orthorhombic Ag2SrSiSe4 [I222] by r²SCAN => refractive index n_a (E ∥ a) 2.737, index of refraction for b-polarized light 2.638, n (E ∥ c) 2.456
orthorhombic GeTeSe [Immm] by r2SCAN+rVV10 => volume per atom 30.0 Å³ per atom
InSbTe3 [P21/m] by r2SCAN+rVV10 => N(E_F) with SOC 0.09 per eV per atom
InHf2C MAX phase [P63/mmc] by PBEsol+SOC => superconducting critical temperature T_c at μ* = 0.10 0.00 K, superconducting critical temperature T_c at μ* = 0.16 0.00 K
orthorhombic InCoSr2O5 [Cmc21] by r2SCAN+U => phonon free energy F_ph(50 K) 53 meV per atom, phonon free energy F_ph(100 K) 51 meV per atom, phonon free energy F_ph(200 K) 39 meV per atom, phonon free energy F_ph(298 K) 19 meV per atom, phonon free energy F_ph(600 K) -81 meV per atom, phonon free energy F_ph(1000 K) -272 meV per atom
B2 RhGa [Pm-3m], holes by r2SCAN+SOC (remark: The undoped crystal's own electrons and holes change the coefficient by 10 μV/K or more up to 10²¹ per cm³ at 300 K, up to 10²¹ at 600 K and up to 10²¹ at 900 K, and the second set's often at heavier doping and lower temperature too. Those values, of which some even have their sign reversed, hang on the overlap, and on giving electrons and holes the same relaxation time. HSE06 gives these bands no gap) => S (300 K, doping 1e+18 cm⁻³) -4 μV K⁻¹, S (300 K, doping 1e+19 cm⁻³) -4 μV K⁻¹, S (300 K, doping 1e+20 cm⁻³) -4 μV K⁻¹, S (300 K, doping 1e+21 cm⁻³) -4 μV K⁻¹
orthorhombic GaYSr2S5 [Cmc21], 300 K by r²SCAN => third- to second-order force ratio F_3/F_2 in percent at classical thermal displacements 20, % of heat-carrying phonon scattering from 4ph processes 8, percentage contribution of tunneling to thermal conductivity 7
orthorhombic Sc2Ba2O5 [Pbam] by r²SCAN => max. polar LO freq. 730 cm-1
trigonal HgMgS2 [P3m1] by r²SCAN => thermal-expansion term (dE_g/dT)_TE at room temperature -0.03 meV/K, implicit (lattice dilation) part of the zero-point bandgap correction -13 meV, thermal expansion contribution to the band gap renormalization at room temperature (including zero-point expansion) -14 meV
MnGaTeO6 [C2/c] by r2SCAN+U => highest lattice vibrational frequency 726 cm-1, highest Γ-point LO phonon wavenumber 722 cm-1, first moment of the normalized phonon density of states 400 cm-1, Debye temperature from the mean phonon frequency 767 K, max. phononic bandgap width 0 cm-1, E_ZPE 74.4 meV per atom
Sr4Ti4O11 [Amm2] by r2SCAN+U (remark: has imaginary modes) => phonon ω_min (imaginary modes negative) -316 cm-1
monoclinic MgCl2·2H2O [C2/m] by r2SCAN+rVV10 => Mg root mean square displacement (1D RMSD) at 0 K 0.061 Å, O root mean square displacement (1D RMSD) at 0 K 0.080 Å, H root mean square displacement (1D RMSD) at 0 K 0.158 Å, Cl root mean square displacement (1D RMSD) at 0 K 0.061 Å
rhombohedral SiAsTe3 [R-3], 300 K by r2SCAN+rVV10 => phononic part of the thermal conductivity for heat flow along the crystallographic a axis 2.2 W/(m K), LTC along the b-axis 2.2 W/(m K), κ_ph ∥ c 0.64 W/(m K)
rhombohedral Ba7ZrB6O18 [R-3], 300 K by r²SCAN => frequency at which the normalised accumulated lattice thermal conductivity for 100 nm crystallites reaches 50% 39 cm-1, frequency at which the normalised accumulated lattice thermal conductivity for 100 nm crystallites reaches 90% 196 cm-1
Ba5Te4Se [Immm] by r2SCAN+rVV10 => highest lattice vibrational frequency 151 cm-1, highest Γ-point LO phonon wavenumber 151 cm-1, first moment of the normalized phonon density of states 84 cm-1, Debye temperature from the mean phonon frequency 162 K, max. phononic bandgap width 0 cm-1, E_ZPE 15.7 meV per atom
cubic Cr3B7O13I boracite by r2SCAN+U => Cr root mean square displacement (1D RMSD) at 298 K 0.071 Å, B root mean square displacement (1D RMSD) at 298 K 0.063 Å, O root mean square displacement (1D RMSD) at 298 K 0.062 Å, I root mean square displacement (1D RMSD) at 298 K 0.081 Å
triclinic AuCu3S2 [P1] by r2SCAN+SOC (remark: The undoped crystal's own electrons and holes change the coefficient by 10 μV/K or more up to 10¹⁸ per cm³ at 600 K and up to 10¹⁹ at 900 K, and the second set's often at heavier doping and lower temperature too. Those values, of which some even have their sign reversed, hang on the gap, and on giving electrons and holes the same relaxation time. r2SCAN usually makes a gap too narrow. HSE06 gives these bands a gap of 1.12 eV) => intrinsic thermopower at room temperature with a scattering rate proportional to the density of states -144 μV K⁻¹, intrinsic thermopower at 600 K with a scattering rate proportional to the density of states -112 μV K⁻¹, intrinsic thermopower at 900 K with a scattering rate proportional to the density of states -128 μV K⁻¹
SrBi6O4(PO4)4 [P-1] by r²SCAN => highest lattice vibrational frequency 1116 cm-1, highest Γ-point LO phonon wavenumber 1115 cm-1, first moment of the normalized phonon density of states 401 cm-1, Debye temperature from the mean phonon frequency 770 K, max. phononic bandgap width 323 cm-1, E_ZPE 74.6 meV per atom
monoclinic Ni3Mo2O11Te [C2/m] by r2SCAN+U => distance to the convex hull 0.0 meV per atom, ρ_calc 5.40 g cm⁻³, spin-orbit-corrected formation energy per atom -1.594 eV atom⁻¹
Sn2GeF6 [P-1], electrons by HSE06+SOC => S (300 K, doping 1e+18 cm⁻³) -523 μV K⁻¹, S (300 K, doping 1e+19 cm⁻³) -326 μV K⁻¹, S (300 K, doping 1e+20 cm⁻³) -146 μV K⁻¹, S (300 K, doping 1e+21 cm⁻³) -48 μV K⁻¹
tetragonal Bi2EuO4Cl [P4/mmm], 300 K by r²SCAN => frequency at 50% cumulative lattice thermal conductivity 64 cm-1, frequency at 90% cumulative lattice thermal conductivity 310 cm-1
monoclinic CdBiSe2I [C2/m], 300 K by r2SCAN+rVV10 => phonon thermal conductivity 0.68 W/(m K), isotopically pure lattice thermal conductivity 0.68 W/(m K), lattice thermal conductivity at a crystallite size of 100 nm 0.58 W/(m K), phononic thermal diffusivity 0.49 mm²/s, isochoric heat capacity per unit volume 1.39 MJ/(m³ K), heat-capacity-weighted anharmonic linewidth (% of frequency) 6.4
orthorhombic BaSiN2 [Cmce] by r²SCAN => average on-site harmonic force constant for barium 99 N/m, average on-site harmonic force constant for silicon 545 N/m, average on-site harmonic force constant for nitrogen 304 N/m
monoclinic C6H4LiNO3 [C2/c] by r2SCAN+rVV10 => first moment of the normalized lithium partial phonon density of states 419 cm-1, first moment of the normalized carbon partial phonon density of states 880 cm-1, first moment of the normalized oxygen partial phonon density of states 478 cm-1, first moment of the normalized nitrogen partial phonon density of states 860 cm-1, first moment of the normalized hydrogen partial phonon density of states 1671 cm-1